Computed values

[r²SCAN on HSE06 geometries] monoclinic ZrO2, N substitutional on O next to an Y substitutional on Zr, charge -1, spin 1/2, on the O site with 4 Zr at a mean 2.21 Å, about C1 symmetry, nucleus: O with 2 Zr at 2.01 to 2.10 Å and 1 Y at 2.18 Å, 2.68 Å from the atom with the most spin (remark: this charge is never the stable one; in a test radical the isotropic part was over 25% off the all-electron value): isotropic part of the ¹⁷O hyperfine tensor = -8.75 MHz, axial component of the ¹⁷O hyperfine tensor, (A∥ − A_iso)/2 = -5.33 MHz
[DD-PBE0 on HSE06 geometries] tetragonal SrTiO3, Ag substitutional on Ti, charge -1, spin 1, about C1 symmetry, nucleus: O with 2 Ti at 1.93 to 1.98 Å and 2 Sr at 2.61 to 2.67 Å, 5.85 Å from the atom with the most spin, mean of 2 alike (remark: some of the distortion may be the host's own): isotropic part of the ¹⁷O hyperfine tensor = -2.83 MHz, axial component of the ¹⁷O hyperfine tensor, (A∥ − A_iso)/2 = -1.03 MHz, ¹⁷O NQCC = -0.98 MHz, N↑ − N↓ in the atom's Voronoi cell = 0.012 electrons
[DD-PBE0 on HSE06 geometries] alpha-quartz GeO2, F substitutional on O next to a Si substitutional on Ge, charge 0, spin 1/2, about C1 symmetry, nucleus: O with 1 Si at 1.62 Å and 1 Ge at 1.75 Å, 3.49 Å from the atom with the most spin (remark: this charge is never the stable one): isotropic part of the ¹⁷O hyperfine tensor = -7.00 MHz, axial component of the ¹⁷O hyperfine tensor, (A∥ − A_iso)/2 = -0.61 MHz, ¹⁷O NQCC = -6.77 MHz, N↑ − N↓ in the atom's Voronoi cell = 0.009 electrons
[DD-PBE0 on HSE06 geometries] α-Al2O3 (R-3c), Ge on Al's site next to Zn on Al's site, charge +1, spin 1/2, about C1 symmetry, nucleus: O with 4 Al at 1.86 to 1.98 Å, 4.62 Å from the atom with the most spin: isotropic part of the ¹⁷O hyperfine tensor = -3.58 MHz, axial component of the ¹⁷O hyperfine tensor, (A∥ − A_iso)/2 = -4.49 MHz, ¹⁷O NQCC = 2.02 MHz, N↑ − N↓ in the atom's Voronoi cell = 0.025 electrons